First-principles data

Compound & Space group & Method & Result \\
\hline
Pa$_{2}$Si$_{3}$Zn & P$\bar{6}$m2 & DFT (r2SCAN) & protactinium 6d occupation number per atom 3.4; centroid of the occupied Pa 6d PDOS (E$_{F}$ = 0) -3.13 eV; protactinium 5f occupation number per atom 1.7; centroid of the occupied Pa 5f PDOS (E$_{F}$ = 0) -0.95 eV; zinc 3d occupation number per atom 9.9; centroid of the occupied Zn 3d PDOS (E$_{F}$ = 0) -8.02 eV \\
MnPt9Al2 & P4/mmm & DFT (r2SCAN) & manganese 3d occupation number per atom 5.5; centroid of the occupied Mn 3d PDOS (E$_{F}$ = 0) -2.87 eV; platinum 5d occupation number per atom 9.0; centroid of the occupied Pt 5d PDOS (E$_{F}$ = 0) -3.59 eV; aluminum 3p occupation number per atom 2.1; centroid of the occupied Al 3p PDOS (E$_{F}$ = 0) -5.07 eV \\
Cl$_{9}$Tl$_{3}$V$_{2}$ & Cm & r²SCAN+U+rVV10 & thallium 6s occupation number per atom 2.0; centre of gravity of the occupied Tl 6s states with respect to the top of the valence band -3.51 eV; thallium 6p occupation number per atom 0.7; vanadium 3d occupation number per atom 3.4; centre of gravity of the occupied V 3d states with respect to the top of the valence band -2.06 eV; chlorine 3p occupation number per atom 5.4 \\
AlCeCu & P$\bar{6}$2m & DFT (r2SCAN) & cerium 5d occupation number per atom 2.5; centroid of the occupied Ce 5d PDOS (E$_{F}$ = 0) -2.15 eV; cerium 4f occupation number per atom 1.1; centroid of the occupied Ce 4f PDOS (E$_{F}$ = 0) -0.31 eV; copper 3d occupation number per atom 9.6; centroid of the occupied Cu 3d PDOS (E$_{F}$ = 0) -3.54 eV \\
Cd$_{2}$F$_{9}$Tl$_{3}$V & P$\bar{3}$m1 & r²SCAN+U & thallium 6s occupation number per atom 1.9; centre of gravity of the occupied Tl 6s states with respect to the top of the valence band -5.62 eV; thallium 6p occupation number per atom 0.4; centre of gravity of the occupied Tl 6p states with respect to the top of the valence band -6.31 eV; cadmium 4d occupation number per atom 9.9; centre of gravity of the occupied Cd 4d states with respect to the top of the valence band -9.01 eV \\
AsS$_{3}$Te$_{3}$Y$_{8}$ & R$\bar{3}$m & r²SCAN+rVV10 & yttrium 4d occupation number per atom 2.2; arsenic 4s occupation number per atom 1.5; centroid of the occupied As 4s PDOS (E$_{F}$ = 0) -11.48 eV; arsenic 4p occupation number per atom 3.9; centroid of the occupied As 4p PDOS (E$_{F}$ = 0) -3.40 eV; tellurium 5s occupation number per atom 1.6 \\
Ag$_{3}$F$_{8}$Ir & C2 & DFT (r2SCAN) & silver 4d occupation number per atom 9.8; centroid of the occupied Ag 4d PDOS (E$_{F}$ = 0) -1.74 eV; iridium 5d occupation number per atom 6.4; centroid of the occupied Ir 5d PDOS (E$_{F}$ = 0) -3.72 eV; fluorine 2p occupation number per atom 5.6; centroid of the occupied F 2p PDOS (E$_{F}$ = 0) -4.64 eV \\
AcH$_{6}$La & R$\bar{3}$m & DFT (r2SCAN) & lanthanum 5d occupation number per atom 1.7; centre of gravity of the occupied La 5d states with respect to the top of the valence band -4.73 eV; lanthanum 4f occupation number per atom 0.2; centre of gravity of the occupied La 4f states with respect to the top of the valence band -3.39 eV; actinium 6d occupation number per atom 1.8; centre of gravity of the occupied Ac 6d states with respect to the top of the valence band -4.81 eV \\
AuRbScTe$_{3}$ & P2$_{1}$/m & r²SCAN+rVV10 & tellurium 5s occupation number per atom 1.8; centroid of the occupied Te 5s PDOS (E$_{F}$ = 0) -10.69 eV; tellurium 5p occupation number per atom 4.6; centroid of the occupied Te 5p PDOS (E$_{F}$ = 0) -2.04 eV \\
CsNp(SO4)2 & P21/c & r²SCAN+U & cesium 5p occupation number per atom 6.0; centre of gravity of the occupied Cs 5p states with respect to the top of the valence band -7.47 eV; neptunium 6d occupation number per atom 1.1; centre of gravity of the occupied Np 6d states with respect to the top of the valence band -6.16 eV; neptunium 5f occupation number per atom 4.2; centre of gravity of the occupied Np 5f states with respect to the top of the valence band -0.13 eV \\
Ho$_{2}$O$_{6}$U & Immm & DFT (r2SCAN) & holmium 5d occupation number per atom 1.1; centre of gravity of the occupied Ho 5d states with respect to the top of the valence band -2.92 eV; uranium 6d occupation number per atom 1.5; centre of gravity of the occupied U 6d states with respect to the top of the valence band -3.78 eV; uranium 5f occupation number per atom 2.4; centre of gravity of the occupied U 5f states with respect to the top of the valence band -1.95 eV \\
TiTa2Be9 & R-3m & DFT (r2SCAN) & titanium 3d occupation number per atom 2.7; centroid of the occupied Ti 3d PDOS (E$_{F}$ = 0) -1.35 eV; tantalum 5d occupation number per atom 3.8; centroid of the occupied Ta 5d PDOS (E$_{F}$ = 0) -1.75 eV \\
C$_{4}$HfNb$_{3}$ & Cmmm & DFT (r2SCAN) & hafnium 5d occupation number per atom 2.9; niobium 4d occupation number per atom 3.8; carbon 2p occupation number per atom 3.3; centroid of the occupied C 2p PDOS (E$_{F}$ = 0) -4.24 eV \\
Ge$_{2}$La$_{8}$Pd & C2/m & DFT (r2SCAN) & lanthanum 5d occupation number per atom 2.2; centroid of the occupied La 5d PDOS (E$_{F}$ = 0) -1.32 eV; lanthanum 4f occupation number per atom 0.1; centroid of the occupied La 4f PDOS (E$_{F}$ = 0) -1.08 eV; palladium 4d occupation number per atom 9.2; centroid of the occupied Pd 4d PDOS (E$_{F}$ = 0) -3.55 eV \\
MnNb$_{4}$Ru$_{5}$ & C2/m & DFT (r2SCAN) & niobium 4d occupation number per atom 4.1; centroid of the occupied Nb 4d PDOS (E$_{F}$ = 0) -3.20 eV; manganese 3d occupation number per atom 5.7; centroid of the occupied Mn 3d PDOS (E$_{F}$ = 0) -2.55 eV; ruthenium 4d occupation number per atom 7.3; centroid of the occupied Ru 4d PDOS (E$_{F}$ = 0) -3.05 eV \\
MnNb$_{6}$Rh & Pm$\bar{3}$ & DFT (r2SCAN) & niobium 4d occupation number per atom 4.2; centroid of the occupied Nb 4d PDOS (E$_{F}$ = 0) -2.11 eV; manganese 3d occupation number per atom 5.5; centroid of the occupied Mn 3d PDOS (E$_{F}$ = 0) -2.54 eV; rhodium 4d occupation number per atom 8.1; centroid of the occupied Rh 4d PDOS (E$_{F}$ = 0) -3.26 eV \\
Sc3Pt & Cmcm & DFT (r2SCAN) & scandium 3d occupation number per atom 1.8; centroid of the occupied Sc 3d PDOS (E$_{F}$ = 0) -1.51 eV; platinum 5d occupation number per atom 9.0; centroid of the occupied Pt 5d PDOS (E$_{F}$ = 0) -3.99 eV \\
Ga$_{2}$LaScZn$_{2}$ & P$\bar{3}$m1 & DFT (r2SCAN) & lanthanum 5d occupation number per atom 2.3; centroid of the occupied La 5d PDOS (E$_{F}$ = 0) -1.74 eV; lanthanum 4f occupation number per atom 0.1; centroid of the occupied La 4f PDOS (E$_{F}$ = 0) -1.47 eV; scandium 3d occupation number per atom 2.0; centroid of the occupied Sc 3d PDOS (E$_{F}$ = 0) -1.95 eV \\
AgAu$_{5}$In$_{2}$ & Pbam & DFT (r2SCAN) & indium 5p occupation number per atom 2.4; centroid of the occupied In 5p PDOS (E$_{F}$ = 0) -4.16 eV \\
CaF$_{6}$RbZn & Imma & DFT (r2SCAN) & rubidium 4p occupation number per atom 6.0; centre of gravity of the occupied Rb 4p states with respect to the top of the valence band -6.85 eV; zinc 3d occupation number per atom 9.7; centre of gravity of the occupied Zn 3d states with respect to the top of the valence band -4.67 eV; fluorine 2p occupation number per atom 5.7; centre of gravity of the occupied F 2p states with respect to the top of the valence band -1.75 eV \\
GaPt$_{4}$Sn & P4/mmm & DFT (r2SCAN) & platinum 5d occupation number per atom 9.0; centroid of the occupied Pt 5d PDOS (E$_{F}$ = 0) -3.08 eV; gallium 4s occupation number per atom 1.2; centroid of the occupied Ga 4s PDOS (E$_{F}$ = 0) -7.46 eV; gallium 4p occupation number per atom 2.2; centroid of the occupied Ga 4p PDOS (E$_{F}$ = 0) -4.25 eV \\
chromium germanium carbide MAX phase & - & DFT (r2SCAN) & chromium 3d occupation number per atom 5.0; centroid of the occupied Cr 3d PDOS (E$_{F}$ = 0) -2.75 eV; germanium 4s occupation number per atom 1.4; centroid of the occupied Ge 4s PDOS (E$_{F}$ = 0) -8.96 eV; germanium 4p occupation number per atom 2.8; centroid of the occupied Ge 4p PDOS (E$_{F}$ = 0) -3.69 eV \\
I$_{5}$SbTl$_{2}$ & C2/m & r²SCAN+rVV10 & thallium 6s occupation number per atom 2.0; centre of gravity of the occupied Tl 6s states with respect to the top of the valence band -4.60 eV; thallium 6p occupation number per atom 0.9; antimony 5s occupation number per atom 1.9; centre of gravity of the occupied Sb 5s states with respect to the top of the valence band -8.58 eV; antimony 5p occupation number per atom 2.5 \\
Pd$_{2}$Pt$_{3}$Zn$_{3}$ & Immm & DFT (r2SCAN) & palladium 4d occupation number per atom 9.4; centroid of the occupied Pd 4d PDOS (E$_{F}$ = 0) -2.88 eV; platinum 5d occupation number per atom 9.2; centroid of the occupied Pt 5d PDOS (E$_{F}$ = 0) -3.22 eV; zinc 3d occupation number per atom 10; centroid of the occupied Zn 3d PDOS (E$_{F}$ = 0) -7.33 eV \\
Cu$_{2}$O$_{5}$Sr$_{3}$ & Immm & DFT (r2SCAN) & copper 3d occupation number per atom 9.3; centre of gravity of the occupied Cu 3d states with respect to the top of the valence band -2.80 eV; oxygen 2p occupation number per atom 5.3; centre of gravity of the occupied O 2p states with respect to the top of the valence band -2.54 eV \\
Br$_{4}$Ce$_{3}$O$_{4}$Sc & Amm2 & r²SCAN+rVV10 & cerium 5d occupation number per atom 1.2; centre of gravity of the occupied Ce 5d states with respect to the top of the valence band -5.31 eV; cerium 4f occupation number per atom 1.2; centre of gravity of the occupied Ce 4f states with respect to the top of the valence band -0.58 eV; scandium 3d occupation number per atom 1.2; centre of gravity of the occupied Sc 3d states with respect to the top of the valence band -5.25 eV \\
Ba2Au2SnAs & P-6m2 & DFT (r2SCAN) & barium 5p occupation number per atom 6.0; centroid of the occupied Ba 5p PDOS (E$_{F}$ = 0) -13.62 eV; gold 5d occupation number per atom 9.7; centroid of the occupied Au 5d PDOS (E$_{F}$ = 0) -4.51 eV; tin 5s occupation number per atom 1.7; centroid of the occupied Sn 5s PDOS (E$_{F}$ = 0) -7.00 eV \\
AsI$_{4}$P$_{3}$Sr$_{8}$ & R$\bar{3}$m & r²SCAN+rVV10 & iodine 5p occupation number per atom 5.7; centre of gravity of the occupied I 5p states with respect to the top of the valence band -3.67 eV \\
Cu$_{2}$MnSb & P4/mmm & DFT (r2SCAN) & copper 3d occupation number per atom 9.8; centroid of the occupied Cu 3d PDOS (E$_{F}$ = 0) -3.42 eV; manganese 3d occupation number per atom 5.7; centroid of the occupied Mn 3d PDOS (E$_{F}$ = 0) -3.43 eV; antimony 5s occupation number per atom 1.7; centroid of the occupied Sb 5s PDOS (E$_{F}$ = 0) -10.41 eV \\
BiMnO$_{4}$ & I4$_{1}$/a & r²SCAN+U & bismuth 6s occupation number per atom 1.8; centre of gravity of the occupied Bi 6s states with respect to the top of the valence band -8.70 eV; bismuth 6p occupation number per atom 1.1; centre of gravity of the occupied Bi 6p states with respect to the top of the valence band -4.78 eV; manganese 3d occupation number per atom 4.8; centre of gravity of the occupied Mn 3d states with respect to the top of the valence band -4.53 eV \\
Na$_{3}$PaPb$_{2}$Te$_{6}$ & C2/m & r²SCAN+rVV10 & lead 6s occupation number per atom 2.0; centre of gravity of the occupied Pb 6s states with respect to the top of the valence band -7.08 eV; lead 6p occupation number per atom 1.8; protactinium 6d occupation number per atom 2.8; protactinium 5f occupation number per atom 1.7; centre of gravity of the occupied Pa 5f states with respect to the top of the valence band -0.89 eV \\
AsLaPt & P6$_{3}$/mmc & DFT (r2SCAN) & lanthanum 5d occupation number per atom 2.0; centroid of the occupied La 5d PDOS (E$_{F}$ = 0) -3.31 eV; lanthanum 4f occupation number per atom 0.2; centroid of the occupied La 4f PDOS (E$_{F}$ = 0) -2.28 eV; platinum 5d occupation number per atom 9.0; centroid of the occupied Pt 5d PDOS (E$_{F}$ = 0) -3.69 eV \\